Task: estimate the r2SCAN result for the (100) facet of Fe1 Ta6 V1 (space group I4/mmm) (slab thickness = 6.7 Å).
Answer: computed band gap E_g 0.00 eV

Task: estimate the HSE06 result for the (010) facet of Fe2 Hf1 O6 Pb1 (space group Pmn2_1) (slab thickness = 11.1 Å) (remark: not the ground state).
Answer: computed band gap E_g 1.76 eV

Q: What does HSE12s give for Zr8N2O (space group C2/m)?
A: The computed band gap E_g is 0.00 eV.

Task: estimate the HSE06 result for the (110) facet of C1 Ge1 Si2 (space group Fmm2) (slab thickness = 4.9 Å).
Answer: computed band gap E_g 0.61 eV